First-principles data

| compound | symmetry | case | lab value | functional | remark | result |
|---|---|---|---|---|---|---|
| tantalum tungsten molybdenum nitride Ta₂WMoN₄ | P3m1 | neutral vacant tantalum site (site 2 of 2), 32-atom host supercell | - | GAM | - | electronic density of states near the Fermi level (within about 0.4 eV) 0.236 states/eV per atom |
| Hf2PtSe4Te2 | - | sheet | - | r2SCAN+D3(BJ) | doubtful | CBM depth below vacuum 4.7 eV |
| Li2TlAsS4 | I-42m | (100) surface, 9.9 Å film | - | PBEsol | - | surface formation energy 0.3 J/m2 |
| (001) intermetallic TiBi₄ surface | C2/c | 4.5 Å thick | - | HSE06 | doubtful: it includes the strain energy of another functional's geometry | surface formation energy 0.4 J/m2 |
| intermetallic YPtCuGa₂ | P4/nmm | aluminum-on-platinum substitution, 1/6 substitution | - | r2SCAN | - | length of lattice vector a 4.172 Å; c 10.22 Å; doped-site bond distance d_avg, averaged over the 5 nearest neighbours 2.560 Å; change in average atomic volume 0.186 % |
| intermetallic Sc₆NiZn₅ | Cmmm | - | - | r2SCAN+rVV10 | - | enthalpy of formation -0.4 eV/atom |
| BeTl₂SiTe₄ | I4̄2m | - | - | PET-OMat-S (machine-learned potential) | - | enthalpy of formation -0.3 eV/atom |
| tantalum molybdenum carbide Ta₄MoC₄ | I4/m | - | - | HSE06 | - | electronic density of states near the Fermi level (within about 0.2 eV) 0.193 states/eV per atom |
| TaMo3S4Se4 | P1 | - | - | r2SCAN+D3(BJ) | - | length of lattice vector a 3.279 Å; unit cell dimension b 5.674 Å; c 13.06 Å |
| intermetallic Ti₃Ir | Immm | - | - | PET-OMat-S (machine-learned potential) | without LO-TO splitting | highest-frequency Γ mode without LO–TO splitting 291 cm^-1 |
| hafnium niobium tin sulfide HfNbSn₂S₈ | Pm | ultrathin sheet, 1L | - | r2SCAN+D3(BJ) | - | mean NN distance 2.518 Å; distance between the outermost atomic planes 3.057 Å; length of lattice vector a 3.578 Å; unit cell dimension b 12.64 Å |
| Hf₃S₄Te₂ | C2/m | ultrathin sheet, N = 2 layers | - | rev-vdW-DF2 | - | electronic density of states near the Fermi level (within about 0.2 eV) 0.165 states/eV per atom |
| intermetallic YCo₃Ga₂ | P6/mmm | neutral vacant yttrium site (18-fold site), 36-atom host supercell | - | HSE06 | - | electronic density of states near the Fermi level (within about 0.4 eV) 0.329 states/eV per atom; electron spin polarization in an energy window around E_F -1.31 %; highest spin moment of any atom 1.829 μ_B |
| PdAl | P213 | V substituting for Pd, 3.12% V | - | LDA | - | electron spin polarization in an energy window around E_F 8.09 %; net spin magnetisation per cell 2.943 μ_B; highest spin moment of any atom 2.181 μ_B |
| intermetallic Mg₂HfZrRh₄ | P4/mmm | tantalum-on-hafnium substitution, 1/4 substitution | - | optB88-vdW | - | electronic density of states near the Fermi level (within about 0.4 eV) 0.398 states/eV per atom |
| VNi2Al | Fm-3m | Co substituting for Ni, 1 in 16 | - | PBEsol | doubtful | net spin magnetisation per cell 1.703 μ_B |
| Zn₅Se₂Te₃ | Imm2 | - | - | PBEsol | - | average electron effective mass 0.08 m0 |
| nickel vanadium oxide NiV₂O₆ | Amm2 | (010) surface plane, 8.0 Å thick | - | HSEsol | - | net magnetization 0.2 μ_B/atom |
| KMnO4 | Pnma | - | formation enthalpy = -837.2 kJ/mol (298.15 K) | PBEsol | - | enthalpy of formation -1.6 eV/atom |
| ScSbSe₂Te | - | neutral vacant selenium site (next to 2 Sb and 1 Sc) in a sheet, 30-atom host supercell | - | HSE06 | doubtful | CBM depth below vacuum 4.1 eV |
| Rb₄HCl₂Br | P2/m | neutral vacant rubidium site (next to 2 Br, 3 Cl and 1 H), 32-atom host supercell | - | HISS | - | calculated width of the largest electronic gap close to E_F 4.475 eV; calculated E_LUMO − E_HOMO 0.162 eV; net spin magnetisation per cell 1 μ_B; highest spin moment of any atom 0.680 μ_B |
| Y3Co2 | P-3m1 | (10-10) surface, 11.9 Å film | - | HSE06 | - | calculated bandgap 0.0 eV |
| Cr₄AgZnTe₄Se₄ | Imm2 | - | - | r2SCAN+rVV10 | - | electronic density of states near the Fermi level (within about 0.4 eV) 0.254 states/eV per atom; electron spin polarization in an energy window around E_F 35.00 %; highest spin moment of any atom 3.141 μ_B |
| intermetallic Co₅Cu₂ | P3m1 | platinum-on-cobalt substitution (site 10 of 10), Pt doping level: 10% | - | HSE12s | - | electronic density of states near the Fermi level (within about 0.4 eV) 0.246 states/eV per atom; electron spin polarization in an energy window around E_F -14.02 %; net spin magnetisation per cell 18.83 μ_B; highest spin moment of any atom 2.326 μ_B |
| magnesium rhodium nickel nitride MgRh₂NiN | P4/mmm | neutral vacant magnesium site, 30 atoms per supercell, pure elements as reference | - | SOGGA11 | doubtful: it includes the strain energy of another functional's geometry | ΔE_f 2.3 eV |
| strontium indium oxide Sr₉In₃O₂ | P3̄m1 | barium-on-strontium substitution (12-fold site), 1/18 substitution | - | HISS | - | electronic density of states near the Fermi level (within about 0.4 eV) 0.651 states/eV per atom |
| HgZn₇SeTe₇ | Pm | bismuth-on-tellurium substitution (site 3 of 7), 1/14 substitution | - | PBEsol | doubtful | net spin magnetisation per cell 0.333 μ_B; highest spin moment of any atom 0.058 μ_B |
| RbK₂TeH | P4/mmm | - | - | HSE06 | - | calculated width of the largest electronic gap close to E_F 3.510 eV; calculated E_LUMO − E_HOMO 3.510 eV |
| titanium platinum carbide Ti₇PtC₅ | Cm | near configuration | - | r2SCAN | - | shortest Pt–Pt distance 3.277 Å |
| γ-Ti₃O₅ | C2/c | cadmium-on-titanium substitution (site 1 of 2), 1/12 substitution | - | HSE06 | doubtful: the cell isn't fully relaxed | electronic density of states near the Fermi level (within about 0.4 eV) 0.081 states/eV per atom |
| intermetallic HfTaNi₆ | P6̄m2 | palladium-on-nickel substitution (site 1 of 2), 1/18 substitution | - | PBEsol | - | electronic density of states near the Fermi level (within about 0.4 eV) 0.457 states/eV per atom |
| intermetallic ZrAu₂ | - | (100) surface slab, roughly 7 angstroms thick | - | BLYP | - | E_vac − E_F 3.4 eV |